Computed values

| Crystal | Symmetry | System | Functional | Remark | Result |
|---|---|---|---|---|---|
| Ni interstitial in hydrogenated amorphous silicon carbonitride (a-SiCN:H, 39 at.% H) | - | defect charge +2, energetically preferred site of each cell, arithmetic mean over cells | r2SCAN meta-GGA | the glass is a bond-switching model | Bader charge of Ni 0.85 e; net spin moment 1 μB |
| single interstitial Ni atom in a-SiO2 | - | charge q = 0, average of all cells | r2SCAN meta-GGA | a learned potential made the glass | Bader charge of Ni (at the transition state of migration) 0.15 e; net spin moment (at the transition state of migration) 0.5 μB; distance from Ni to its nearest atom (at the transition state of migration) 2.09 Å; strain energy of the glass (at the transition state of migration) 1.03 eV |
| clean NiSi(010) (Pnma setting, b the shortest axis) | - | surface Ni atom (bonded to 4 Si, and to Cl and Zr of the adsorbate; level with the adsorbate-free surface's top heavy atom; one of 2 alike) beside intact adsorbed ZrCl4, 0.89 nm⁻² coverage | r2SCAN on r2SCAN+rVV10 geometries | the thin slab distorts; the surface is metastable, as it has a lower form; a bond of the surface opens | Bader charge of Ni (ground state) -0.17 e; Bader charge of Ni (with the core hole, counting its charge) 0.14 e; range of the initial-state Ni 2p3/2 shifts over the like atoms (highest less lowest) 0.13 eV |
| bare NiAl(110) surface | - | surface Ni atom (bonded to 6 Al and 4 Ni, and to N of the adsorbate; 0.1 Å below the adsorbate-free surface's top heavy atom) beside intact adsorbed NH, 1.08 nm⁻² coverage | r2SCAN on r2SCAN+rVV10 geometries | - | Bader charge of Ni (ground state) -1.15 e; Bader charge of Ni (with the core hole, counting its charge) -0.52 e |
| lone nickel atom on a free-standing one-layer 1H-MoSe2 membrane with a small pore of two neighbouring missing Se columns | - | adatom at its binding site | r2SCAN+rVV10 | - | Bader charge of Ni -0.04 e; Hirshfeld moment of Ni 0.00 μB; net spin moment 0 μB; shortest Ni-Mo distance 2.34 Å; shortest Ni-Se distance 2.41 Å |
| single Ni atom on unsupported pristine trigonal-prismatic (1H) monolayer MoS2 at 6% equibiaxial tensile strain | - | adatom at its binding site | r2SCAN+rVV10 | - | Bader charge of Ni 0.31 e; Hirshfeld moment of Ni 0.00 μB; net spin moment 0 μB; shortest Ni-S distance 2.08 Å; shortest Ni-Mo distance 2.71 Å |
| hexagonal ruthenium | P6_3/mmc, #194 | Ni_Ru at the (10-11) CTB | r2SCAN meta-GGA | - | Bader charge of Ni (on the tighter site in the fault plane) -0.02 e; distance from Ni to its nearest atom (on the tighter site in the fault plane) 2.512 Å; Bader charge of Ni (far from the fault) 0.01 e; distance from Ni to its nearest atom (far from the fault) 2.633 Å; relaxation volume (far from the fault) -2.4 Å³ |
| lone nickel atom on a free-standing one-layer 1H-WS2 membrane with a small pore of two neighbouring missing S columns | - | adatom at its binding site | r2SCAN+rVV10 | - | Bader charge of Ni -0.03 e; Hirshfeld moment of Ni 0.00 μB; net spin moment 0 μB; shortest Ni-W distance 2.39 Å |
| hexagonal titanium diboride | P6/mmm, #191 | Ni at the B position | r2SCAN meta-GGA | - | Bader charge of Ni -0.99 e; magnetic moment of Ni 0.0 μB; relaxation volume 8.7 Å³; shortest Ni-B distance 1.87 Å; shortest Ni-Ti distance 2.42 Å |
| single interstitial Ni atom in a-CaMgSi2O6 | - | defect charge +3, energetically preferred site of each cell, arithmetic mean over cells | r2SCAN meta-GGA | a learned potential made the glass; charge or spin leaves the guest in some cells | Bader charge of Ni 1.48 e; net spin moment 2 μB |
| one Ni atom on free-standing monolayer 1T-PtSe2 with two Se vacancies, one in each face and as close as they can be | - | where it lands | r2SCAN+rVV10 | - | Bader charge of Ni 0.36 e; Hirshfeld moment of Ni 0.54 μB; net spin moment 0 μB; shortest Ni-Pt distance 2.40 Å |
| cubic copper | Fm-3m, #225 | brittle cleavage along a (111) sheet of Ni solutes occupying Cu lattice sites, Ni coverage 4.52 atoms nm⁻² or 1 per 4 primitive 1×1 cells of the plane, no net cell charge, cut through a 2.06 Å interlayer gap, Ni embedded in the bulk before separation | r2SCAN meta-GGA | - | Bader charge of Ni -0.08 e; shortest Ni-Cu distance 2.51 Å; expansion normal to the sheet -0.04 Å |
| hexagonal tungsten carbide | P-6m2, #187 | Ni diffusion by exchange with a vacancy, substituting for W, as a complex with a vacant W site | r2SCAN meta-GGA | - | Bader charge of Ni (at the transition state) 0.49 e; magnetic moment of Ni (at the transition state) 0.0 μB; relaxation volume (at the transition state) -1.8 Å³; shortest Ni-C distance (at the transition state) 2.16 Å; shortest Ni-W distance (at the transition state) 2.73 Å |
| single interstitial Ni atom in a-Ni50Zr50 | - | largest-void insertion with ionic relaxation, mean of the per-site values | r2SCAN meta-GGA | a learned potential made the glass | Bader charge of Ni (at the easiest hop's saddle) -1.06 e; Bader volume of Ni (at the easiest hop's saddle) 16.5 Å³; magnetic moment of Ni (at the easiest hop's saddle) 0.0 μB; distance from Ni to its nearest atom (at the easiest hop's saddle) 2.35 Å |
| hexagonal tantalum nitride | P-6m2, #187 | Ni in an interstitial position | r2SCAN meta-GGA | - | Bader charge of Ni -0.38 e; magnetic moment of Ni 0.0 μB; relaxation volume 13.1 Å³; shortest Ni-N distance 1.85 Å; shortest Ni-Ta distance 2.34 Å |
| 1T-HfS2 monolayer, free-standing, with one top-side S point vacancy and one Ni atom | - | adsorbed from below | r2SCAN+rVV10 | - | Bader charge of Ni 0.00 e; Hirshfeld moment of Ni 0.00 μB; net spin moment 0 μB; shortest Ni-S distance 2.15 Å; shortest Ni-Hf distance 2.66 Å |
| single interstitial Ni atom in a-Si3N4 | - | defect charge +2, energetically preferred site of each cell, arithmetic mean over cells | r2SCAN meta-GGA | a learned potential made the glass; the guest binds to a flaw of the glass in some cells | Bader charge of Ni 1.07 e; net spin moment 2 μB |